[r2SCAN+rVV10] freestanding Hf₀.₅Zr₀.₅O₂ membrane with (111) faces and 8 cation layers, derived from the monoclinic P21/c polymorph, Hf/Zr alternating plane by plane, after adsorption of 4 H₂O per side per 49 Å² cell (remark: the same calculation in HSE06 missed its lab check; sensitive to the arrangement of H; the k-mesh can miss a band edge): ionisation energy from the bulk band edge (face with the higher vacuum level) = 6.44 eV, E_vac − E_VBM(bulk) on the side with the lower vacuum level = 6.30 eV
[HSE06 on r2SCAN+rVV10 geometries] t-ZrO₂ (101) slab in vacuum (P42/nmc, 3 cation layers), indexed with a = 3.6 Å, b = 3.6 Å, c = 5.2 Å, slab cell relaxed in plane, per-area values normalized to the as-cut area, no adsorbates (remark: not checked against measurements; the film left that phase as it relaxed, and what it became depends on the search; the k-mesh can miss a band edge): ionisation energy I (mean of top and bottom faces) = 8.30 eV, mean electron affinity of the two faces = 2.83 eV, calculated bandgap (counting any surface states) = 5.5 eV
[one-shot HSE06 on r2SCAN+rVV10 orbitals and geometries] freestanding HfO₂ membrane with (001) faces and 6 cation layers, derived from the monoclinic P21/c polymorph, surface loading of 2 NH₃ for every 26 Å² of each face (remark: this method missed its lab check; sensitive to the arrangement of H; the k-mesh can miss a band edge): average bulk-referenced IP of the two surfaces = 5.29 eV